amorphous multicomponent oxide with In, Ga and Zn cations in a mole ratio of 4:2:3, In atom (bonded to 5 O; to 6 O without the defect; 3.64 Å from the defect) at interstitial H (charge -1; as H on metal; nearest metals In at 1.8 Å, In at 2.1 Å, Zn at 2.5 Å, Ga at 2.5 Å and Zn at 3.2 Å) by HSE06 on r2SCAN geometries (remark: such values missed their lab check, which had only other elements; a learned potential made the glass; usually not the lowest form at this charge) → ¹¹⁵In quadrupole coupling C_Q (eQV_zz/h) 222 MHz